PtSiS [Pca21] was studied in r2SCAN-L, where its direction-averaged hole mass mh (harmonic mean) equals 0.435 m_0.
Li4AuCl3 [Pm-3m] was studied in PBEsol, where its direction-averaged hole mass mh (harmonic mean) equals 0.793 m_0, its Hill shear modulus equals 20.66 GPa, its aggregate Young's modulus Y (VRH) equals 51.33 GPa, its C11 equals 64.91 GPa and its C12 equals 17.32 GPa.